TiTaSi2 (Immm), (100) surface, 3.5 Å film by DFT-PBEsol -> surface energy 2.26 J/m2
Ga₂AlP₃ (P3m1), (112̄0) face, 5.8 Å thin film by PET-MAD-S 1.6 (machine-learned potential) -> surface energy 0.98 J/m2
ullmannite-type PdSbS (P2₁3), (001) face, 9.4 Å thin film by DFT-PBE -> surface energy 0.42 J/m2
Ag2CO3 (P21/m), (001) surface, 4.9 Å film by DFT-PBEsol -> surface energy 0.40 J/m2
MgSiO3 (C2/m), (100) surface, 20.8 Å film by rigid-ion Morse (force field) -> surface energy 1.23 J/m2
nickel(III) oxide (R3̄c), (0001) face, 8.8 Å thin film by DFT-PBE -> surface energy 0.71 J/m2
TiVGe2 (Imm2), (100) surface, 4.8 Å film by PET-MAD-S 1.6 (machine-learned potential) -> surface energy 1.73 J/m2
monoclinic hafnium oxide (P2₁/c), (010) face, 10.4 Å thin film by MACE-MPA-0 (machine-learned potential) (remark: doubtful: the cell's symmetry or starting geometry may have kept it from a lower structure) -> surface energy 2.38 J/m2
cesium hexachlorotitanate (Fm3̄m), (111) face, 17.6 Å thin film by DFT-PBE (remark: doubtful: it includes the strain energy of another functional's geometry) -> surface energy 0.03 J/m2
silica (Pna2₁), (010) face, 7.1 Å thin film by PET-OMat-S+D3(BJ) (machine-learned potential) -> surface energy 2.06 J/m2; vs expt.: SiO2 (phase not stated): mean surface energy 0.2577 J/m² (powder, filler surface in air, sum of dispersion and polar components, gravimetric wetting measurement)
NiSi (Pmmn), (010) surface, 8.2 Å film by DFT-r2SCAN (remark: doubtful: it includes the strain energy of another functional's geometry) -> surface energy 1.78 J/m2
Pb₄SnSe₅ (I4/mmm), (110) face, 6.1 Å thin film by PET-MAD-S 1.6 (machine-learned potential) -> surface energy 0.15 J/m2
PtPdTe4 (P21/c), (001) surface, 9.8 Å film by PET-OMAD-S (machine-learned potential) -> surface energy 0.34 J/m2
CoAuIn4 (R-3m), (11-20) surface, 9.1 Å film by DFT-PBE -> surface energy 0.72 J/m2
c-boron phosphide, (110) face, 11.3 Å thin film by DFT-PBEsol (remark: doubtful: it includes the strain energy of another functional's geometry) -> surface energy 2.18 J/m2
trititanium pentoxide (Cmcm), (001) face, 5.0 Å thin film by DFT-PBEsol -> surface energy 1.01 J/m2
CoNiGeSi (P2₁/m), (010) face, 9.7 Å thin film by SevenNet-0 (machine-learned potential) -> surface energy 1.38 J/m2
gray antimony (Sb), (112̄0) face, 8.8 Å thin film by DFT-PBE -> surface energy 0.33 J/m2
ordered Ge₀.₅Si₀.₅O₂ (P2₁), (001) face, 7.1 Å thin film by PBEsol+D3(BJ) (remark: doubtful: it includes the strain energy of another functional's geometry) -> surface energy 1.65 J/m2
FePtNi (P3m1), (112̄0) face, 6.7 Å thin film by DFT (LDA) (remark: doubtful: it includes the strain energy of another functional's geometry) -> surface energy 2.83 J/m2
WSiGe (Cmmm), (010) face, 15.9 Å thin film by DFT-PBE (remark: doubtful: it includes the strain energy of another functional's geometry) -> surface energy 1.68 J/m2
YSc₅N₆ (Cmmm), (010) face, 13.6 Å thin film by DFT-r2SCAN -> surface energy 1.50 J/m2
MoSi2-type Au2Al (I4/mmm), (001) surface, 4.4 Å film by DFT-PBEsol -> surface energy 1.33 J/m2
Au (Fm-3m), (111) surface, 18.8 Å film by CHGNet 0.3.0 (machine-learned potential) -> surface energy 0.36 J/m2; vs expt.: Au (Fm-3m): mean surface energy 1.4 J/m² (solid-vapor)
InGa2As3 (Cmc21), (110) surface, 8.0 Å film by PBE+D3(BJ) (remark: doubtful: it includes the strain energy of another functional's geometry) -> surface energy 0.65 J/m2
ordered Mg₀.₅Zn₀.₅S₀.₇₅Se₀.₂₅ (P3m1), (112̄0) face, 9.9 Å thin film by DFT-PBEsol -> surface energy 0.51 J/m2
corundum-type vanadium sesquioxide (R3̄c), (0001) face, 9.6 Å thin film by PET-OMat-S (machine-learned potential) -> surface energy 1.32 J/m2
IrPd₂ (Cmmm), (010) face, 17.4 Å thin film by PET-OMat-S (machine-learned potential) -> surface energy 2.31 J/m2
ordered Mg₀.₅Zn₀.₅O (R3̄m), (101̄0) face, 3.5 Å thin film by DFT-PBEsol -> surface energy 1.60 J/m2
IrCo₃Ni₂ (P3̄m1), (101̄0) face, 6.6 Å thin film by DFT-PBEsol -> surface energy 2.69 J/m2
In2GaN3 (P3m1), (11-20) surface, 5.1 Å film by PBE+D3(BJ) (remark: doubtful: it includes the strain energy of another functional's geometry) -> surface energy 1.63 J/m2
lithium cuprate (Immm), (010) face, 5.5 Å thin film by MACE-MPA-0 (machine-learned potential) -> surface energy 0.67 J/m2